Q: What does r²SCAN+rVV10 give for CsKIn2Cl4 in P2/m?
A: The electron density of states mass is 0.53 m_e, the effective density of conduction states at 300 K is 9.7e+18 per cm³, the distance to the next conduction band is 0.61 eV, the hole mass is 2.3 m_e, the hole density of states mass is 2.6 m_e and the effective density of valence states at 300 K is 1.1e+20 per cm³.